{"compound": "trigonal SiC₅", "space_group": "P3m1", "method": "optB88-vdW", "formation energy [eV/atom]": 0.38}